With LAK + Landauer transport, we obtain for H guest atoms at the symmetric (10-12)[1-210] tilt boundary of hcp Ru (interstitial site, solute coverage 2.92 atoms/nm²) (remark: the same calculation in r2SCAN missed its lab check on pure metals' clean boundaries) a specific resistance added to the clean boundary's of 0 fΩ m², a specific resistance of 0.549 fΩ m², a mean electron reflection probability of 48.9 % and a Landauer conductance per area of 0.8906 ×10¹⁵ S/m².

Calculations on Mn at the Σ17 (410)[001] symmetric tilt grain boundary in fcc Cu (dopant on Cu site, 3.79 dopant atoms/nm²) with PBEsol + Landauer transport (remark: the same calculation in r2SCAN missed its lab check on pure metals' clean boundaries; the functionals differ widely on the added resistance; what a magnetic solute adds depends strongly on the functional; may not be converged) yield a specific resistance added to the clean boundary's of 0.060 fΩ m², a specific resistance of 0.188 fΩ m², a mean electron reflection probability of 17.7 % and a Landauer conductance per area of 0.9376 ×10¹⁵ S/m².

Calculations on the aluminum-containing Σ = 3 (112)[1-10] symmetrical tilt boundary in face-centred cubic Rh (dopant on Rh site, 2.83 dopant atoms/nm²) with r2SCAN + Landauer transport (remark: this method missed its lab check on pure metals' clean boundaries; may not be converged) yield a specific resistance added to the clean boundary's of 0.12 fΩ m², a specific resistance of 0.488 fΩ m², a mean electron reflection probability of 53.0 % and a Landauer conductance per area of 1.086 ×10¹⁵ S/m².

With LAK + Landauer transport, we obtain for substitutional Sn on Al sites at the Σ3 (112)[1-10] STGB in CsCl-structured RuAl (1.15 solute atoms/nm²) (remark: the same calculation in r2SCAN missed its lab check on pure metals' clean boundaries; may not be converged) a specific resistance added to the clean boundary's of -0.023 fΩ m², a specific resistance of 0.674 fΩ m², a mean electron reflection probability of 47.9 % and a Landauer conductance per area of 0.7104 ×10¹⁵ S/m².

With PBEsol + Landauer transport, we obtain for interstitial B at the Σ7 (321)[-111] symmetric tilt grain boundary in CsCl-type NiAl (3.26 solute atoms/nm²) (remark: the same calculation in r2SCAN missed its lab check on pure metals' clean boundaries; may not be converged) a specific resistance added to the clean boundary's of -0.062 fΩ m², a specific resistance of 0.648 fΩ m², a mean electron reflection probability of 40.5 % and a Landauer conductance per area of 0.6252 ×10¹⁵ S/m².

With LAK + Landauer transport, we obtain for O at the Σ7(321)[-111] symmetric tilt GB in bcc Mo (interstitial site, solute coverage 5.38 atoms/nm²) (remark: the same calculation in r2SCAN missed its lab check on pure metals' clean boundaries; may not be converged) a specific resistance added to the clean boundary's of 0.343 fΩ m², a specific resistance of 1.14 fΩ m², a mean electron reflection probability of 56.7 % and a Landauer conductance per area of 0.4957 ×10¹⁵ S/m².

With PBEsol + Landauer transport, we obtain for P_Al substitution at the (101)[010] STGB in θ-CuAl<sub>2</sub> (4.34 solute atoms/nm²) (remark: the same calculation in r2SCAN missed its lab check on pure metals' clean boundaries; a lower structure of the clean boundary exists; may not be converged) a specific resistance added to the clean boundary's of 0.427 fΩ m², a specific resistance of 1.06 fΩ m², a mean electron reflection probability of 51.9 % and a Landauer conductance per area of 0.4872 ×10¹⁵ S/m².

With LAK + Landauer transport, we obtain for Cl occupying Ti sites at the (011) twin plane in C54 TiSi<sub>2</sub> (solute loading 3.53 atoms nm⁻², a the shortest axis, c the longest) (remark: the same calculation in r2SCAN missed its lab check on pure metals' clean boundaries; may not be converged) a specific resistance added to the clean boundary's of 1.04 fΩ m², a specific resistance of 1.85 fΩ m², a mean electron reflection probability of 53.3 % and a Landauer conductance per area of 0.2874 ×10¹⁵ S/m².

Calculations on the aluminum-containing Σ = 5 (001) twist boundary in face-centred cubic Ir (dopant on Ir site, 2.71 dopant atoms/nm²) with PBEsol with spin–orbit coupling + Landauer transport (remark: the same calculation in r2SCAN missed its lab check on pure metals' clean boundaries; may not be converged) yield a specific resistance added to the clean boundary's of 0.119 fΩ m², a specific resistance of 0.730 fΩ m², a mean electron reflection probability of 58.4 % and a Landauer conductance per area of 0.7998 ×10¹⁵ S/m².

Calculations on Ni substituting for Co at the Σ11 (113)[1-10] symmetric tilt grain boundary in fluorite CoSi2 (1.07 solute atoms per nm²) with LAK + Landauer transport (remark: the same calculation in r2SCAN missed its lab check on pure metals' clean boundaries; the solute hardly binds there; the solute's site lies off the boundary plane; may not be converged) yield a specific resistance added to the clean boundary's of 0.090 fΩ m², a specific resistance of 2.15 fΩ m², a mean electron reflection probability of 63.1 % and a Landauer conductance per area of 0.2930 ×10¹⁵ S/m².